Computed values

| crystal | space group | case | functional | result |
|---|---|---|---|---|
| WCo2Ni | P4/mmm | +2.4% uniaxial strain along [001], other dimensions held | DFT-PBEsol | mean Fermi velocity 2.343 10⁵ m/s; energy relative to the unstrained cell 8.356 meV/atom; uniaxial stress, positive in tension 9.872 GPa |
| TiV$_{2}$CN$_{2}$ | #139 | - | DFT (LDA) | theoretical band gap 0.00 eV |
| BaNiPdP$_{4}$ | #119 | uniaxial strain ∥ [100]: -1.5% | PBEsol+DMFT | largest lasting moment of a d shell in the paramagnet 0.058 μB; largest instantaneous moment of a d shell 0.977 μB; mass enhancement of the quasiparticles 1.105 |
| hcp Ni | #194 | +0.75% shear deformation between [0001] and [1-100] | DFT-r2SCAN | mean distance to the nearest neighbour 2.446 Å; shortest distance from Ni to its first shell of neighbours 2.446 Å; longest distance from Ni to its first shell of neighbours 2.488 Å |
| SrLi$_{2}$Se$_{2}$ | #141 | - | DFT-r2SCAN | hole mass (harmonic mean over directions) 0.599 m_e |
| Mg$_{2}$ZrRh$_{4}$Ge | #123 | - | DFT-r2SCAN | lattice constant a 4.321 Å; lattice constant c 6.414 Å; density 8.654 g/cm³; mean distance to the nearest neighbour 2.664 Å |
| RbMg$_{4}$Bi$_{3}$ | #123 | - | PET-OMAD-S+D3(BJ) (machine-learned potential) | bulk modulus 28 GPa |
| BeZnSeTe | #160 | - | DFT-PBEsol | electron effective mass 0.14 m_e |